At the DFT (LDA) level, AlTi₃C [Pm3̄m] shows a N(E) within ~0.2 eV of EF of 0.568 states/eV per atom.
According to DFT (r2SCAN), Ga₂InAu [P4/mmm] (lattice parameters set to AuInSn₂ values) has a N(E) within ~0.2 eV of EF of 0.451 states/eV per atom, a Drude plasma energy ħω_p averaged over directions of 6.988 eV, a Drude plasma frequency for light polarized in the basal plane of 7.158 eV, an ωp ∥ c of 6.635 eV, a directionally averaged resistivity–mean free path product of 11.18 10⁻¹⁶ Ω m² and a basal-plane resistivity scaling figure of merit (ρ0λ) of 10.70 10⁻¹⁶ Ω m².
According to r²SCAN+rVV10+SOC, MoZrSe₃Te [P3m1] has a N(E) within ~0.2 eV of EF of 0.341 states/eV per atom.
At the HISS level, Zr2Si3C4Ge [R3m] (at 6 GPa) shows a N(E) within ~0.2 eV of EF of 0.199 states/eV per atom.
According to DFT (r2SCAN), TiTaNb2C2 [P3m1] has a N(E) within ~0.2 eV of EF of 0.609 states/eV per atom, a Drude plasma energy ħω_p averaged over directions of 3.390 eV, an ωp ∥ c of 3.409 eV, a directionally averaged resistivity–mean free path product of 13.61 10⁻¹⁶ Ω m², a basal-plane resistivity scaling figure of merit (ρ0λ) of 13.72 10⁻¹⁶ Ω m² and a ρλ figure of merit for c-axis transport of 13.40 10⁻¹⁶ Ω m².
According to hybrid DFT (HSE06), Au₂MoMg [P4/mmm] (lattice parameters set to MgMoIr₂ values) has a N(E) within ~0.2 eV of EF of 0.264 states/eV per atom and an average electron speed at the Fermi level of 8.724 10⁵ m/s.
According to hybrid DFT (HSE06), NiCoHfSi₃ [R3m] (at 2 gigapascals) has a N(E) within ~0.2 eV of EF of 0.256 states/eV per atom.
According to DFT (LDA), Al₃Mo [P4/mmm] (remark: doubtful) has a N(E) within ~0.2 eV of EF of 0.589 states/eV per atom and an average electron speed at the Fermi level of 5.046 10⁵ m/s.